DFT results

According to r2SCAN + T-matrix and Boltzmann transport, carbon in an interstitial position in magnesia [Fm-3m] (neutral, 2 unpaired electrons, 1e20 defects/cm³) (remark: this method missed its lab check; leaves out scattering by the defect's spin or reorientation) has a lattice thermal conductivity at 300 K (with only the defect's force-constant change, as if it had no mass) of 38.7 W/(m K). At the PBEsol (partly with r2SCAN force constants) + T-matrix and Boltzmann transport level, nickel in an interstitial position in c-boron nitride (neutral) (remark: the same calculation in r2SCAN missed its lab check; rough, as a distortion around the defect is nearly unstable) shows a lattice thermal conductivity at 300 K (1e17 defects/cm³) of 862 W/(m K), a lattice thermal conductivity at 300 K (1e18 defects/cm³) of 816 W/(m K), a lattice thermal conductivity at 300 K (1e19 defects/cm³) of 588 W/(m K) and a lattice thermal conductivity at 300 K (1e20 defects/cm³) of 204 W/(m K). At the PBEsol (partly with r2SCAN force constants) + T-matrix and Boltzmann transport level, substitutional zinc on the silicon site in 3C-silicon carbide [F-43m] (neutral, 2 unpaired electrons, 1e20 defects/cm³) (remark: the same calculation in r2SCAN missed its lab check; leaves out scattering by the defect's spin or reorientation; may not be converged in the phonon mesh; rough, as its spin state depends on the k-points) shows a lattice thermal conductivity at 300 K (with only the defect's mass change) of 270 W/(m K) and a lattice thermal conductivity at 300 K (with only the defect's force-constant change) of 203 W/(m K). According to PBEsol (partly with r2SCAN force constants) + T-matrix and Boltzmann transport, the aluminum monovacancy (V_Al) in wurtzite aluminum nitride [P63mc] (charge -3, no free-carrier scattering, 1e20 defects/cm³) (remark: the same calculation in r2SCAN missed its lab check on dopants that give free carriers; the defect's scattering is probably a little low; a lower structure may have been missed; this charge state may not be the stable one; rough, as a distortion around the defect is nearly unstable) has a lattice thermal conductivity at 300 K (perpendicular to c) of 123 W/(m K) and a lattice thermal conductivity at 300 K (along c) of 116 W/(m K). According to HSE06 (partly with r2SCAN force constants) + T-matrix and Boltzmann transport, substitutional oxygen on the phosphorus site in zinc-blende indium(III) phosphide (charge +1, no free-carrier scattering) (remark: the same calculation in r2SCAN missed its lab check on dopants that give free carriers; the defect's scattering is probably a little low; the change in the bonds probably reaches beyond the atoms calculated) has a lattice thermal conductivity at 300 K (1e17 defects/cm³) of 71.7 W/(m K), a lattice thermal conductivity at 300 K (1e18 defects/cm³) of 71.1 W/(m K), a lattice thermal conductivity at 300 K (1e19 defects/cm³) of 66.6 W/(m K), a lattice thermal conductivity at 300 K (1e20 defects/cm³) of 45.7 W/(m K) and a lattice thermal conductivity at 300 K (1e21 defects/cm³) of 21.0 W/(m K). At the HSE06 (partly with r2SCAN force constants) + T-matrix and Boltzmann transport level, interstitial Ni in zinc-blende GaAs [F-43m] (neutral, 1e20 defects/cm³) (remark: the same calculation in r2SCAN missed its lab check) shows a lattice thermal conductivity at 300 K (free paths limited by boundaries to 20 nm) of 5.68 W/(m K), a lattice thermal conductivity at 300 K (free paths limited by boundaries to 100 nm) of 10.8 W/(m K) and a lattice thermal conductivity at 300 K (free paths limited by boundaries to 1000 nm) of 18.8 W/(m K). According to HSE06 (partly with r2SCAN force constants) + T-matrix and Boltzmann transport, hydrogen in an interstitial position in cubic boron arsenide [F-43m] (neutral, 1 unpaired electron, 1e20 defects/cm³) (remark: the same calculation in r2SCAN missed its lab check; leaves out scattering by the defect's spin or reorientation; from a small supercell, whose images affect the defect strongly; rough, as an atom is too loosely held to be harmonic) has a lattice thermal conductivity at 300 K (free paths limited by boundaries to 20 nm) of 20.3 W/(m K), a lattice thermal conductivity at 300 K (free paths limited by boundaries to 100 nm) of 58.6 W/(m K) and a lattice thermal conductivity at 300 K (free paths limited by boundaries to 1000 nm) of 124 W/(m K). According to r2SCAN + T-matrix and Boltzmann transport, substitutional silicon on the germanium site in rutile germania [P42/mnm] (neutral, 1e20 defects/cm³, averaged over directions) (remark: this method missed its lab check) has a lattice thermal conductivity at 300 K (with only the defect's mass change) of 50.4 W/(m K) and a lattice thermal conductivity at 300 K (with only the defect's force-constant change) of 51.8 W/(m K). According to r2SCAN + T-matrix and Boltzmann transport, substitutional phosphorus on the silicon site in zinc-blende Ge0.5Si0.5 (ordered model, charge +1, no free-carrier scattering, 1e20 defects/cm³) (remark: this method missed its lab check on dopants that give free carriers; the real, disordered material conducts heat much less well) has a lattice thermal conductivity at 300 K (with only the defect's mass change) of 127 W/(m K) and a lattice thermal conductivity at 300 K (with only the defect's force-constant change) of 117 W/(m K). At the PBEsol (partly with r2SCAN force constants) + T-matrix and Boltzmann transport level, substitutional phosphorus on the hafnium site in monoclinic hafnia [P21/c] (charge -1, P relaxed off the site, no free-carrier scattering, 1e20 defects/cm³, averaged over directions) (remark: the same calculation in r2SCAN missed its lab check on dopants that give free carriers; the defect's scattering is probably a little low; the host's anharmonic force constants fit less well than usual) shows a lattice thermal conductivity at 300 K (free paths limited by boundaries to 20 nm) of 4.66 W/(m K), a lattice thermal conductivity at 300 K (free paths limited by boundaries to 100 nm) of 7.10 W/(m K) and a lattice thermal conductivity at 300 K (free paths limited by boundaries to 1000 nm) of 9.86 W/(m K). According to r2SCAN + T-matrix and Boltzmann transport, substitutional silicon on the phosphorus site in zinc-blende gallium(III) phosphide [F-43m] (charge -1, no free-carrier scattering, 1e20 defects/cm³) (remark: this method missed its lab check on dopants that give free carriers; the defect's scattering is probably a little low) has a lattice thermal conductivity at 300 K (with only the defect's force-constant change) of 89.8 W/(m K). According to HSE06 (partly with r2SCAN force constants) + T-matrix and Boltzmann transport, substitutional carbon on the aluminum site in cubic aluminum arsenide (neutral, 1 unpaired electron, 1e20 defects/cm³) (remark: the same calculation in r2SCAN missed its lab check; leaves out scattering by the defect's spin or reorientation; the change in the bonds probably reaches beyond the atoms calculated; from a small supercell, whose images affect the defect strongly) has a lattice thermal conductivity at 300 K (free paths limited by boundaries to 20 nm) of 7.74 W/(m K), a lattice thermal conductivity at 300 K (free paths limited by boundaries to 100 nm) of 18.2 W/(m K) and a lattice thermal conductivity at 300 K (free paths limited by boundaries to 1000 nm) of 36.8 W/(m K). At the PBEsol (partly with r2SCAN force constants) + T-matrix and Boltzmann transport level, substitutional fluorine on the oxygen site in wurtzite zinc(II) oxide [P63mc] (charge +1, no free-carrier scattering, averaged over directions) (remark: the same calculation in r2SCAN missed its lab check on dopants that give free carriers; the defect's scattering is probably a little low) shows a lattice thermal conductivity at 300 K (1e17 defects/cm³) of 46.4 W/(m K), a lattice thermal conductivity at 300 K (1e18 defects/cm³) of 46.3 W/(m K), a lattice thermal conductivity at 300 K (1e19 defects/cm³) of 45.3 W/(m K), a lattice thermal conductivity at 300 K (1e20 defects/cm³) of 38.8 W/(m K) and a lattice thermal conductivity at 300 K (1e21 defects/cm³) of 22.2 W/(m K). According to r2SCAN + T-matrix and Boltzmann transport, substitutional arsenic on the zirconium site in m-zirconium dioxide (charge -1, no free-carrier scattering, 1e20 defects/cm³, averaged over directions) (remark: this method missed its lab check on dopants that give free carriers; the defect's scattering is probably a little low; the host's anharmonic force constants fit less well than usual) has a lattice thermal conductivity at 300 K (free paths limited by boundaries to 20 nm) of 4.77 W/(m K), a lattice thermal conductivity at 300 K (free paths limited by boundaries to 100 nm) of 6.91 W/(m K) and a lattice thermal conductivity at 300 K (free paths limited by boundaries to 1000 nm) of 9.00 W/(m K). At the PBEsol (partly with r2SCAN force constants) + T-matrix and Boltzmann transport level, Rh on Si's site in diamond cubic Si [Fd-3m] (charge +1, no free-carrier scattering, 1e20 defects/cm³) (remark: the same calculation in r2SCAN missed its lab check on dopants that give free carriers; from a small supercell, whose images affect the defect strongly) shows a lattice thermal conductivity at 300 K (with only the defect's mass change) of 70.7 W/(m K) and a lattice thermal conductivity at 300 K (with only the defect's force-constant change) of 96.5 W/(m K). At the PBEsol (partly with r2SCAN force constants) + T-matrix and Boltzmann transport level, substitutional germanium on the zinc site in indium gallium zinc oxide [R3m] (ordered model, charge +2, no free-carrier scattering, 1e20 defects/cm³, averaged over directions) (remark: the same calculation in r2SCAN missed its lab check on dopants that give free carriers; the defect's scattering is probably a little low; the real, disordered material conducts heat much less well) shows a lattice thermal conductivity at 300 K (free paths limited by boundaries to 20 nm) of 4.85 W/(m K), a lattice thermal conductivity at 300 K (free paths limited by boundaries to 100 nm) of 8.28 W/(m K) and a lattice thermal conductivity at 300 K (free paths limited by boundaries to 1000 nm) of 13.9 W/(m K).